compound & space group & system & functional & result \\
\hline
orthorhombic Li2CdGeSe2Te2 & Fmm2, no. 42 & - & DFT (r2SCAN) & formation energy per atom -0.74 eV per atom \\
orthorhombic Zr3SiP & Cmcm, no. 63 & - & DFT (r2SCAN) & volume 19.8 Å³/atom \\
triclinic BeAu2SiTeSe3 & P1, no. 1 & - & DFT-PBEsol & formation energy per atom -0.20 eV per atom \\
tetragonal IrCu3Al4 & P4/mmm, no. 123 & - & DFT (r2SCAN) & volume 13.0 Å³/atom \\
Al3BN2Sb2 & Pm & - & DFT (LDA) & density of states within about 0.2 eV of the Fermi energy 0.251 states/eV per atom \\
rhombohedral sulphur & R-3, no. 148 & pressurized to 1.5 GPa & DFT (LDA) & frequency of the lowest Γ-point optical mode (negative values denote imaginary frequencies) 136.8 cm⁻¹ \\
β-WB & Cmcm & +1.6% uniaxial strain along [010], other dimensions held & DFT (r2SCAN) & mean nearest-neighbor separation 2.098 angstrom; shortest center-to-vertex distance in the W coordination polyhedron 2.327 angstrom; maximum first-shell W–neighbour separation r_max 2.530 angstrom \\
monoclinic In2Al2SeS3 & Cm, no. 8 & Cm configuration, 40% heteroatomic pairs & DFT (LDA) & calculated band gap 0.00 eV \\